{"compound": "the second transition state in the aqueous cleavage of the Ga-P bond of GaCl2(H2O)-PH2 (a cluster model of GaP) by HBr", "system": "3 further explicit waters, etchant at 1 mol/L, its parts already together, a path on which the metal first binds the new group; at this point: Ga-Br forms", "method": "ωB97M-V/SMD//B3LYP-D4", "Ga-P WBO (bond to leaving group)": 0.67, "partial charge on the central Ga from IAO population analysis [e]": 0.76, "IAO partial charge of the leaving phosphorus atom [e]": 0.33, "bond order (Wiberg) of the nascent Ga–Br bond": 0.48}
{"compound": "intermediate in the aqueous cleavage of the Ga-P bond of Ga(OH)2(H2O)-PH2 (a cluster model of GaP) by water", "system": "1 further explicit water, in pure water, hydrolysis; at this point: with the bond whole and no new group other than water on the metal", "method": "ωB97M-V/SMD//B3LYP-D4", "Ga-P WBO (bond to leaving group)": 0.60, "partial charge on the central Ga from IAO population analysis [e]": 1.23, "IAO partial charge of the leaving phosphorus atom [e]": 0.28}
{"compound": "intermediate in the aqueous cleavage of the Ga-P bond of Ga(OH)2(H2O)-PH2 (a cluster model of GaP) by acid hydrolysis with H3O⁺", "system": "3 further explicit waters, etchant at 1 mol/L, hydrolysis; at this point: with the bond whole and no new group other than water on the metal", "method": "ωB97M-V/SMD//B3LYP-D4", "Ga-P WBO (bond to leaving group)": 0.66, "partial charge on the central Ga from IAO population analysis [e]": 1.26, "IAO partial charge of the leaving phosphorus atom [e]": 0.30}
{"compound": "first transition state for Ga–P bond cleavage in Ga(OH)2(H2O)-PH2 (GaP cluster model) by H3PO4 in water", "system": "3 further explicit waters, etchant at 1 mol/L, a path on which the metal first binds the new group; at this point: Ga-O forms", "method": "ωB97M-V/SMD//B3LYP-D4", "Ga-P WBO (bond to leaving group)": 0.99, "partial charge on the central Ga from IAO population analysis [e]": 1.09, "IAO partial charge of the leaving phosphorus atom [e]": -0.18, "bond order (Wiberg) of the nascent Ga–O bond": 0.08}
{"compound": "first intermediate of Ga–P bond scission in Ga(OH)2(H2O)-PH2 (GaP cluster model) by HF in water", "system": "1 further explicit water, etchant at 1 mol/L, a path on which the metal first binds the new group; at this point: with the bond whole and a new group other than water on the metal", "method": "ωB97M-V/SMD//B3LYP-D4", "Ga-P WBO (bond to leaving group)": 0.96, "partial charge on the central Ga from IAO population analysis [e]": 1.16, "IAO partial charge of the leaving phosphorus atom [e]": -0.21, "bond order (Wiberg) of the new Ga–F linkage": 0.55}
{"compound": "first intermediate of Ga–P bond scission in GaCl2(H2O)-PH2 (GaP cluster model) by H3PO4 in water", "system": "3 further explicit waters, etchant at 1 mol/L, a path on which the metal first binds the new group; at this point: with the bond whole and a new group other than water on the metal", "method": "ωB97M-V/SMD//B3LYP-D4", "Ga-P WBO (bond to leaving group)": 0.95, "partial charge on the central Ga from IAO population analysis [e]": 0.77, "IAO partial charge of the leaving phosphorus atom [e]": -0.19}
{"compound": "second transition state in the aqueous oxidation of the Ga-P bond of Ga(OH)2(H2O)-PH2 (a cluster model of GaP) by H2O2 with H3O⁺", "system": "3 further explicit waters, etchant at 1 mol/L, its parts already together, multistep oxidation; at this point: H transfer", "method": "ωB97M-V/SMD//B3LYP-D4", "Ga-P WBO (bond to leaving group)": 0.74, "partial charge on the central Ga from IAO population analysis [e]": 1.17, "IAO partial charge of the leaving phosphorus atom [e]": 0.90}
{"compound": "first intermediate in the aqueous oxidation of the Ga-P bond of Ga(OH)2(H2O)-PH2 (a cluster model of GaP) by H2O2", "system": "3 further explicit waters, etchant at 1 mol/L, multistep oxidation; at this point: with the bond whole and no new group other than water on the metal after the oxidant has split", "method": "ωB97M-V/SMD//B3LYP-D4", "Ga-P WBO (bond to leaving group)": 0.67, "partial charge on the central Ga from IAO population analysis [e]": 1.18, "IAO partial charge of the leaving phosphorus atom [e]": 0.84}